Computed values

Compound  System  Functional  Remark  Result
bare Cu(111) surface  reaction RuO4 → RuO3* + O* at a full inhibitor layer of aniline (bound by aniline → C6H6N* + ½ H2; 5.4 per nm²), less one molecule per cell,, 1.48 nm² supercell, gas pressure 10 Pa  transition-state theory on r2SCAN+rVV10  not checked against measurements; from a constrained structure, not a true saddle; the adsorbed precursor is ionized, so this holds only at about one per cell; the rate leaves out the wait in a deeper state, so may be far too fast; the top may be a constrained point on the way into the layer; with estimated vibrations  log10 of the net rate per site in s⁻¹ at 150 °C, for this reaction in the absence of competing ones -3.0; log10 of the net rate per site in s⁻¹ at 250 °C, for this reaction in the absence of competing ones -2.3; log10 of the net rate per site in s⁻¹ at 350 °C, for this reaction in the absence of competing ones -1.8
bare Mo(110) surface  reaction Hf(NMe2)4 → Hf(NMe2)3* + NMe2* (Hf(NMe2)4 = tetrakis(dimethylamido)hafnium) at a full inhibitor layer of bis(dimethylamino)dimethylsilane (bound by SiMe2(NMe2)2 → SiC6H17N2* + ½ H2; 2.0 per nm²), 1.54 nm² supercell, gas pressure 10 Pa  transition-state theory on rev-vdW-DF2//r2SCAN+rVV10  not checked against measurements; from a constrained structure, not a true saddle; the final products' energy is unknown; the inhibitors move aside, over an unknown barrier; with estimated vibrations  log10 of the net rate per site in s⁻¹ at 150 °C, for this reaction in the absence of competing ones -47.4; log10 of the net rate per site in s⁻¹ at 250 °C, for this reaction in the absence of competing ones -39.6; log10 of the net rate per site in s⁻¹ at 350 °C, for this reaction in the absence of competing ones -34.2
amorphous SiO2 with 4.1 OH per 100 Å² of surface  reaction [C3H8Si]H* + RuO4 → [C3H8Si]ORuO2(OH)* at a full inhibitor layer of (dimethylamino)trimethylsilane (bound by SiMe3(NMe2) + H* → SiC3H9* + C2H7N; 2.8 per nm²), 1.45 nm² supercell, gas pressure 10 Pa  transition-state theory on HSE06-D3(BJ)//r2SCAN+rVV10  not checked against measurements; an unconfirmed saddle; one patch of a glass that a learned potential made; the product can fall back, so it assumes a further step that takes 1 s; the slab has a lower form; with estimated vibrations  log10 of the net rate per site in s⁻¹ at 150 °C, for this reaction in the absence of competing ones -7.8; log10 of the net rate per site in s⁻¹ at 250 °C, for this reaction in the absence of competing ones -6.2; log10 of the net rate per site in s⁻¹ at 350 °C, for this reaction in the absence of competing ones -5.1
clean TiN(100)  reaction [C5HF6O2]* + Ru(tmm)(CO)3 → [C5HF6O2]Ru(tmm)(CO)2* + CO (Ru(tmm)(CO)3 = tricarbonyl(trimethylenemethane)ruthenium) at a full inhibitor layer of hexafluoroacetylacetone (enol) (bound by Hhfac → C5HO2F6* + ½ H2; 2.8 per nm²), less one molecule per cell,, 1.78 nm² supercell, gas pressure 10 Pa  transition-state theory on r2SCAN+rVV10  not checked against measurements; a structure isn't fully relaxed; from a constrained structure, not a true saddle; its electronic state is in doubt; the final products' energy is unknown; with estimated vibrations  log10 of the net rate per site in s⁻¹ at 150 °C, for this reaction in the absence of competing ones -29.9; log10 of the net rate per site in s⁻¹ at 250 °C, for this reaction in the absence of competing ones -24.6; log10 of the net rate per site in s⁻¹ at 350 °C, for this reaction in the absence of competing ones -21.0
amorphous Si3N4 with 4.3×10¹⁴ cm⁻² NH2 and 4.3×10¹⁴ cm⁻² NH  reaction [C4H8O]* + Ru(chd)(CO)3 → [C4H8O]Ru(chd)(CO)2* + CO (Ru(chd)(CO)3 = tricarbonyl(1,3-cyclohexadiene)ruthenium) at a full inhibitor layer of butanal (bound by butanal → C4H8O*; 0.9 per nm²), 1.16 nm² supercell, gas pressure 10 Pa  transition-state theory on r2SCAN+rVV10  not checked against measurements; a structure isn't fully relaxed; from a constrained structure, not a true saddle; its edge-sharing tetrahedra may be unusually reactive; one patch of a glass that a learned potential made; the final products' energy is unknown; the slab has a lower form; with estimated vibrations  log10 of the net rate per site in s⁻¹ at 150 °C, for this reaction in the absence of competing ones -40.9; log10 of the net rate per site in s⁻¹ at 250 °C, for this reaction in the absence of competing ones -33.3; log10 of the net rate per site in s⁻¹ at 350 °C, for this reaction in the absence of competing ones -28.1
bare W(110) surface  reaction HfCl4 → HfCl3* + Cl* at a full inhibitor layer of (dimethylamino)trimethylsilane (bound by SiMe3(NMe2) → SiC5H14N* + ½ H2; 2.0 per nm²), 1.48 nm² supercell, gas pressure 10 Pa  transition-state theory on r2SCAN+rVV10  not checked against measurements; from a constrained structure, not a true saddle; the inhibitors move aside, over an unknown barrier; the product can fall back, so it assumes a further step that takes 1 s; the rate leaves out the wait in a deeper state, so may be far too fast; the top may be a constrained point on the way into the layer; with estimated vibrations  log10 of the net rate per site in s⁻¹ at 150 °C, for this reaction in the absence of competing ones -0.1; log10 of the net rate per site in s⁻¹ at 250 °C, for this reaction in the absence of competing ones -0.2; log10 of the net rate per site in s⁻¹ at 350 °C, for this reaction in the absence of competing ones -0.9
amorphous Al2O3 with 7.2 OH per nm²  reaction [C2H5O]* + Ru(EtCp)2 → EtCp* + [C2H5O]Ru(EtCp) (Ru(EtCp)2 = bis(ethylcyclopentadienyl)ruthenium) at a full inhibitor layer of ethanol (bound by EtOH + OH* → C2H5O* + H2O; 5.4 per nm²), less one molecule per cell,, 1.11 nm² cell, gas at 10 Pa  transition-state theory on r2SCAN+rVV10  not checked against measurements; a higher saddle may lie on the way; from a constrained structure, not a true saddle; one patch of a glass that a learned potential made; the products lie above the transition state; the slab has a lower form; with estimated vibrations  log10 of the net rate per site in s⁻¹ at 150 °C, for this reaction in the absence of competing ones -44.1; log10 of the net rate per site in s⁻¹ at 250 °C, for this reaction in the absence of competing ones -36.2; log10 of the net rate per site in s⁻¹ at 350 °C, for this reaction in the absence of competing ones -30.8
bare Rh(111) surface  reaction aniline → C6H6N* + H* (by C-H scission), 0.99 nm² supercell, gas pressure 10 Pa  transition-state theory on optB88-vdW//r2SCAN+rVV10  r2SCAN+rVV10 missed its lab check on sticking probabilities; assumes that the H is carried off; its electronic state is in doubt; r2SCAN+rVV10's magnetism here may be an artefact; with estimated vibrations  log10 of the net rate per site in s⁻¹ at 150 °C, for this reaction in the absence of competing ones 0.0; log10 of the net rate per site in s⁻¹ at 250 °C, for this reaction in the absence of competing ones 2.6; log10 of the net rate per site in s⁻¹ at 350 °C, for this reaction in the absence of competing ones 4.1; log10 of the net rate per site in s⁻¹ at 450 °C, for this reaction in the absence of competing ones 4.3
bare Ru(0001) surface  reaction HfCp(OMe)3 → C8H13HfO3* + H* (by C-H scission; HfCp(OMe)3 = (cyclopentadienyl)trimethoxohafnium) at a full inhibitor layer of (dimethylamino)trimethylsilane (bound by SiMe3(NMe2) → SiC5H14N* + ½ H2; 1.9 per nm²), 1.57 nm² supercell, gas pressure 10 Pa  transition-state theory on optB88-vdW//r2SCAN+rVV10  not checked against measurements; assumes that the H is carried off; the inhibitors move aside, over an unknown barrier; with estimated vibrations  log10 of the net rate per site in s⁻¹ at 150 °C, for this reaction in the absence of competing ones -11.3; log10 of the net rate per site in s⁻¹ at 250 °C, for this reaction in the absence of competing ones -10.3; log10 of the net rate per site in s⁻¹ at 350 °C, for this reaction in the absence of competing ones -9.6
clean NiAl(110)  reaction [C6H6N]* + HfCl4 → Cl* + [C6H6N]HfCl3 at a full inhibitor layer of aniline (bound by aniline → C6H6N* + ½ H2; 4.3 per nm²), 0.92 nm² supercell, gas pressure 10 Pa  transition-state theory on rev-vdW-DF2//r2SCAN+rVV10  not checked against measurements; a lower path may exist; from a constrained structure, not a true saddle; with estimated vibrations  log10 of the net rate per site in s⁻¹ at 150 °C, for this reaction in the absence of competing ones -21.3; log10 of the net rate per site in s⁻¹ at 250 °C, for this reaction in the absence of competing ones -17.3; log10 of the net rate per site in s⁻¹ at 350 °C, for this reaction in the absence of competing ones -14.5
amorphous Ta2O5 with 4.7 OH per 100 Å² of surface  reaction O-H* + HfCl4 → O-HfCl3* + HCl at a full inhibitor layer of ethanol (bound by EtOH + OH* → C2H5O* + H2O; 4.7 per nm²), less one molecule per cell,, 1.27 nm² supercell, gas pressure 10 Pa  transition-state theory on rev-vdW-DF2//r2SCAN+rVV10  not checked against measurements; one patch of a glass that a learned potential made; the slab has a lower form; with estimated vibrations  log10 of the net rate per site in s⁻¹ at 150 °C, for this reaction in the absence of competing ones 4.2; log10 of the net rate per site in s⁻¹ at 250 °C, for this reaction in the absence of competing ones 4.1; log10 of the net rate per site in s⁻¹ at 350 °C, for this reaction in the absence of competing ones 4.1
amorphous MoO3 with 4.1 OH per nm² (a model of molybdenum's native oxide)  reaction RuO4 → RuO4 (which only trades O with the surface, and is left with no bond to it), 1.46 nm² cell, gas at 10 Pa  transition-state theory on r2SCAN+rVV10  this method missed its lab check on sticking probabilities; a product has no bond to the surface, and might desorb; an upper limit; from a constrained structure, not a true saddle; one patch of a glass that a learned potential made; the product can fall back, so it assumes a further step that takes 1 s; with estimated vibrations  log10 of the net rate per site in s⁻¹ at 150 °C, for this reaction in the absence of competing ones -6.3; log10 of the net rate per site in s⁻¹ at 250 °C, for this reaction in the absence of competing ones -6.8; log10 of the net rate per site in s⁻¹ at 350 °C, for this reaction in the absence of competing ones -7.6; log10 of the net rate per site in s⁻¹ at 450 °C, for this reaction in the absence of competing ones -8.1
model native oxide of W: a-WO3, 4.1 OH nm⁻²  reaction RuCp2 → Ru(C5H5)* + C5H5* (RuCp2 = bis(cyclopentadienyl)ruthenium), 1.46 nm² supercell, gas pressure 10 Pa  transition-state theory on r2SCAN+rVV10  this method missed its lab check on sticking probabilities; an upper limit; from a constrained structure, not a true saddle; one patch of a glass that a learned potential made; the product can fall back, so it assumes a further step that takes 1 s; with estimated vibrations  log10 of the net rate per site in s⁻¹ at 150 °C, for this reaction in the absence of competing ones -33.6; log10 of the net rate per site in s⁻¹ at 250 °C, for this reaction in the absence of competing ones -29.6; log10 of the net rate per site in s⁻¹ at 350 °C, for this reaction in the absence of competing ones -26.9; log10 of the net rate per site in s⁻¹ at 450 °C, for this reaction in the absence of competing ones -25.0
4H-SiC(0001) surface with one OH group bonded to each topmost Si  reaction O-H* + HfCl4 → O-HfCl3* + HCl, 0.98 nm² supercell, gas pressure 10 Pa  transition-state theory on r2SCAN+rVV10  this method missed its lab check on sticking probabilities; an unconfirmed saddle; on the hexagonally stacked one of this polytype's two terraces; with estimated vibrations  log10 of the net rate per site in s⁻¹ at 150 °C, for this reaction in the absence of competing ones 4.2; log10 of the net rate per site in s⁻¹ at 250 °C, for this reaction in the absence of competing ones 4.1; log10 of the net rate per site in s⁻¹ at 350 °C, for this reaction in the absence of competing ones 4.1; log10 of the net rate per site in s⁻¹ at 450 °C, for this reaction in the absence of competing ones 4.0
bare Co(0001) surface  reaction Ru(EtCp)2 → C14H17Ru* + H* (by C-H scission; Ru(EtCp)2 = bis(ethylcyclopentadienyl)ruthenium) at a full inhibitor layer of acetylacetone (enol) (bound by Hacac → C5H7O2* + ½ H2; 2.7 per nm²), 1.47 nm² supercell, gas pressure 10 Pa  transition-state theory on r2SCAN+rVV10  not checked against measurements; assumes that the H is carried off; the inhibitors move aside, over an unknown barrier; with estimated vibrations  log10 of the net rate per site in s⁻¹ at 150 °C, for this reaction in the absence of competing ones -23.4; log10 of the net rate per site in s⁻¹ at 250 °C, for this reaction in the absence of competing ones -19.2; log10 of the net rate per site in s⁻¹ at 350 °C, for this reaction in the absence of competing ones -16.3
hydroxylated monoclinic ZrO2(-111), with 4.5 bridging OH per nm²  reaction O-H* + butanal → O-(butanal·H)*, 1.33 nm² cell, gas at 10 Pa  transition-state theory on r2SCAN+rVV10  this method missed its lab check on sticking probabilities; includes a rearrangement of the surface; the product can fall back, so it assumes a further step that takes 1 s  log10 of the net rate per site in s⁻¹ at 150 °C, for this reaction in the absence of competing ones -8.6; log10 of the net rate per site in s⁻¹ at 250 °C, for this reaction in the absence of competing ones -9.7; log10 of the net rate per site in s⁻¹ at 350 °C, for this reaction in the absence of competing ones -10.5; log10 of the net rate per site in s⁻¹ at 450 °C, for this reaction in the absence of competing ones -11.1